First-principles data

V_Pt-V_Al divacancy in PtAl (P213) was studied in RPBE (remark: not checked against measurements), where its binding energy Eb for Al vacancy and Pt vacancy (energy released on pairing) equals 0.29 eV. Within transition-state theory on CCSD(T)//PBE0-D3(BJ) with Lindemann falloff, the gas-phase reaction CH3C(CH2)OH → CH3CCH + H2O (remark: the same calculation in ωB97M-V missed its lab check on main-group rates) is found to have a log₁₀ of the unimolecular rate constant k_uni (s⁻¹) at 300 °C in 100 Pa of N2 of -16.5. A vacancy–copper defect pair (V_O–Cu_Zn) in wurtzite ZnO (P63mc) (in its lowest form at each charge) was studied in HSE06 (remark: it may have changed its form; not checked against measurements), where its (+2/+1) charge transition level above the VBM at -2% biaxial strain in the (001) plane equals 1.405 eV. Within r2SCAN, an O atom (bonded to 1 In and 2 Zn; 3.64 Å from the defect) at an O vacancy holding one H (charge -1; as H on metal; the missing O was bonded to 2 Ga and 2 Zn; nearest metals Zn at 2.0 Å, Ga at 2.0 Å, Zn at 2.0 Å, Ga at 2.4 Å and Zn at 3.3 Å) in a-InGaZnO4 (remark: not checked against measurements; a learned potential made the glass; metals trap two of the electrons, and in HSE06 such forms are almost never as stable as charge +1; without the cell's charged background, about 0.2 eV higher per unit of positive charge; with the core hole its sign may differ) is found to have an O 1s binding energy shift in the initial-state approximation, relative to the O mean in the pristine film of -0.63 eV and an initial-state chemical shift of the O 1s XPS binding energy from the same atom's defect-free value of -0.07 eV.